binary-encounter-Bethe (BEB) theory on Hartree-Fock orbitals with an ωB97M-V threshold gives gaseous MnCp(OH) (name: (cyclopentadienyl)(hydroxo)manganese) (remark: not checked against measurements; its ionization threshold is unsure; Hartree-Fock's electronic state may differ from DFT's) a Maxwellian EII rate coefficient at kT_e = 2 eV of 6.8e-16 m³/s, a Maxwellian EII rate coefficient at kT_e = 3 eV of 4.2e-15 m³/s, a Maxwellian EII rate coefficient at kT_e = 5 eV of 2.3e-14 m³/s and a Maxwellian EII rate coefficient at kT_e = 10 eV of 1.1e-13 m³/s.
binary-encounter-Bethe (BEB) theory on Hartree-Fock orbitals with an ωB97M-V threshold gives gaseous GeFI2 (name: fluorodiiodogermyl radical) (remark: not checked against measurements) a Maxwellian EII rate coefficient at kT_e = 2 eV of 5.8e-16 m³/s, a Maxwellian EII rate coefficient at kT_e = 3 eV of 4.3e-15 m³/s, a Maxwellian EII rate coefficient at kT_e = 5 eV of 2.5e-14 m³/s and a Maxwellian EII rate coefficient at kT_e = 10 eV of 1.1e-13 m³/s.
binary-encounter-Bethe (BEB) theory on Hartree-Fock orbitals with an ωB97M-V threshold gives gaseous Si(allyl)(OMe)3 (name: (allyl)trimethoxysilane) (remark: not checked against measurements) a Maxwellian EII rate coefficient at kT_e = 2 eV of 3.6e-16 m³/s, a Maxwellian EII rate coefficient at kT_e = 3 eV of 3.1e-15 m³/s, a Maxwellian EII rate coefficient at kT_e = 5 eV of 2.2e-14 m³/s and a Maxwellian EII rate coefficient at kT_e = 10 eV of 1.3e-13 m³/s.
binary-encounter-Bethe (BEB) theory on Hartree-Fock orbitals with an ωB97M-V threshold gives gaseous SnH3(SiMe3) (name: trihydrido(trimethylsilyl)tin) (remark: not checked against measurements) a Maxwellian EII rate coefficient at kT_e = 2 eV of 4.9e-16 m³/s, a Maxwellian EII rate coefficient at kT_e = 3 eV of 3.9e-15 m³/s, a Maxwellian EII rate coefficient at kT_e = 5 eV of 2.5e-14 m³/s and a Maxwellian EII rate coefficient at kT_e = 10 eV of 1.3e-13 m³/s.
binary-encounter-Bethe (BEB) theory on Hartree-Fock orbitals with an ωB97M-V threshold predicts that gaseous RhF2Cl (name: chlorodifluororhodium) (remark: not checked against measurements; Hartree-Fock's electronic state may differ from DFT's) has a Maxwellian EII rate coefficient at kT_e = 2 eV of 7e-17 m³/s, a Maxwellian EII rate coefficient at kT_e = 3 eV of 8e-16 m³/s, a Maxwellian EII rate coefficient at kT_e = 5 eV of 6.9e-15 m³/s and a Maxwellian EII rate coefficient at kT_e = 10 eV of 4.5e-14 m³/s.
binary-encounter-Bethe (BEB) theory on Hartree-Fock orbitals with an ωB97M-V threshold gives gaseous AlF(OH)2 (name: fluorodihydroxoaluminium) (remark: not checked against measurements) a Maxwellian EII rate coefficient at kT_e = 2 eV of 3.6e-17 m³/s, a Maxwellian EII rate coefficient at kT_e = 3 eV of 4.8e-16 m³/s, a Maxwellian EII rate coefficient at kT_e = 5 eV of 4.6e-15 m³/s and a Maxwellian EII rate coefficient at kT_e = 10 eV of 3.2e-14 m³/s.
binary-encounter-Bethe (BEB) theory on Hartree-Fock orbitals with an ωB97M-V threshold predicts that gaseous FeF(CO)2 (name: dicarbonylfluoroiron) (remark: not checked against measurements; Hartree-Fock's electronic state may differ from DFT's; a ground state's spin is unsure) has a Maxwellian EII rate coefficient at kT_e = 2 eV of 1.8e-16 m³/s, a Maxwellian EII rate coefficient at kT_e = 3 eV of 1.2e-15 m³/s, a Maxwellian EII rate coefficient at kT_e = 5 eV of 7.2e-15 m³/s and a Maxwellian EII rate coefficient at kT_e = 10 eV of 4.3e-14 m³/s.
binary-encounter-Bethe (BEB) theory on Hartree-Fock orbitals with an ωB97M-V threshold gives gaseous IrHCl3 (name: trichlorohydridoiridium) (remark: not checked against measurements; its ionization threshold is unsure; Hartree-Fock's electronic state may differ from DFT's) a Maxwellian EII rate coefficient at kT_e = 2 eV of 2.1e-16 m³/s, a Maxwellian EII rate coefficient at kT_e = 3 eV of 2.1e-15 m³/s, a Maxwellian EII rate coefficient at kT_e = 5 eV of 1.6e-14 m³/s and a Maxwellian EII rate coefficient at kT_e = 10 eV of 9.1e-14 m³/s.
binary-encounter-Bethe (BEB) theory on Hartree-Fock orbitals with an ωB97M-V threshold predicts that gaseous YCl3(NH3) (name: amminetrichloroyttrium) (remark: not checked against measurements; Hartree-Fock's electronic state may differ from DFT's) has a Maxwellian EII rate coefficient at kT_e = 2 eV of 3.1e-16 m³/s, a Maxwellian EII rate coefficient at kT_e = 3 eV of 3e-15 m³/s, a Maxwellian EII rate coefficient at kT_e = 5 eV of 2.2e-14 m³/s and a Maxwellian EII rate coefficient at kT_e = 10 eV of 1.1e-13 m³/s.
binary-encounter-Bethe (BEB) theory on Hartree-Fock orbitals with an ωB97M-V threshold predicts that gaseous GaHEt (name: ethylhydridogallium) (remark: not checked against measurements) has a Maxwellian EII rate coefficient at kT_e = 2 eV of 6.1e-16 m³/s, a Maxwellian EII rate coefficient at kT_e = 3 eV of 3.3e-15 m³/s, a Maxwellian EII rate coefficient at kT_e = 5 eV of 1.7e-14 m³/s and a Maxwellian EII rate coefficient at kT_e = 10 eV of 7.4e-14 m³/s.
binary-encounter-Bethe (BEB) theory on Hartree-Fock orbitals with an ωB97M-V threshold predicts that gaseous CoHCl (name: chlorohydridocobalt) (remark: not checked against measurements; Hartree-Fock's electronic state may differ from DFT's) has a Maxwellian EII rate coefficient at kT_e = 2 eV of 1.5e-16 m³/s, a Maxwellian EII rate coefficient at kT_e = 3 eV of 1.4e-15 m³/s, a Maxwellian EII rate coefficient at kT_e = 5 eV of 9.6e-15 m³/s and a Maxwellian EII rate coefficient at kT_e = 10 eV of 4.9e-14 m³/s.
binary-encounter-Bethe (BEB) theory on Hartree-Fock orbitals with an ωB97M-V threshold gives gaseous NbF5(NH3) (name: amminepentafluoroniobium) (remark: not checked against measurements; Hartree-Fock's electronic state may differ from DFT's) a Maxwellian EII rate coefficient at kT_e = 2 eV of 1.8e-17 m³/s, a Maxwellian EII rate coefficient at kT_e = 3 eV of 3.2e-16 m³/s, a Maxwellian EII rate coefficient at kT_e = 5 eV of 4.2e-15 m³/s and a Maxwellian EII rate coefficient at kT_e = 10 eV of 3.8e-14 m³/s.
binary-encounter-Bethe (BEB) theory on Hartree-Fock orbitals with an ωB97M-V threshold predicts that gaseous IrCp(C2Me2)(CO) (name: (2-butyne)(carbonyl)(cyclopentadienyl)iridium) (remark: not checked against measurements; Hartree-Fock's electronic state may differ from DFT's) has a Maxwellian EII rate coefficient at kT_e = 2 eV of 1.3e-15 m³/s, a Maxwellian EII rate coefficient at kT_e = 3 eV of 8e-15 m³/s, a Maxwellian EII rate coefficient at kT_e = 5 eV of 4.3e-14 m³/s and a Maxwellian EII rate coefficient at kT_e = 10 eV of 2e-13 m³/s.
binary-encounter-Bethe (BEB) theory on Hartree-Fock orbitals with an ωB97M-V threshold predicts that gaseous Se(OMe) (name: methoxoselenium) (remark: not checked against measurements) has a Maxwellian EII rate coefficient at kT_e = 2 eV of 3.1e-16 m³/s, a Maxwellian EII rate coefficient at kT_e = 3 eV of 2.1e-15 m³/s, a Maxwellian EII rate coefficient at kT_e = 5 eV of 1.2e-14 m³/s and a Maxwellian EII rate coefficient at kT_e = 10 eV of 5.9e-14 m³/s.
binary-encounter-Bethe (BEB) theory on Hartree-Fock orbitals with an ωB97M-V threshold gives gaseous WCp (name: (cyclopentadienyl)tungsten) (remark: not checked against measurements; Hartree-Fock's electronic state may differ from DFT's; a ground state's spin is unsure; a structure keeps a stray imaginary mode) a Maxwellian EII rate coefficient at kT_e = 2 eV of 2.9e-15 m³/s, a Maxwellian EII rate coefficient at kT_e = 3 eV of 1.2e-14 m³/s, a Maxwellian EII rate coefficient at kT_e = 5 eV of 4.6e-14 m³/s and a Maxwellian EII rate coefficient at kT_e = 10 eV of 1.7e-13 m³/s.
binary-encounter-Bethe (BEB) theory on Hartree-Fock orbitals with an ωB97M-V threshold predicts that gaseous NbO(NH2)2 (name: diamidooxoniobium) (remark: not checked against measurements; Hartree-Fock's electronic state may differ from DFT's) has a Maxwellian EII rate coefficient at kT_e = 2 eV of 4.7e-16 m³/s, a Maxwellian EII rate coefficient at kT_e = 3 eV of 2.8e-15 m³/s, a Maxwellian EII rate coefficient at kT_e = 5 eV of 1.6e-14 m³/s and a Maxwellian EII rate coefficient at kT_e = 10 eV of 7.6e-14 m³/s.